Simulation summary

Formula & Case & Theory & Remark & Solute energy relative to that at its most favourable site in bulk Ir (negative values indicate a segregation tendency) [eV] \\
\hline
O interstitial at the asymmetric Σ27 (1 -4 1)/(-11 -4 5) grain boundary in fcc Ir (35.4° misorientation) & MLFF-screened site, rank 112 out of 123 counting from the most stable, areal solute concentration 1.06 atoms/nm² & RPBE & not checked against measurements & 0.38 \\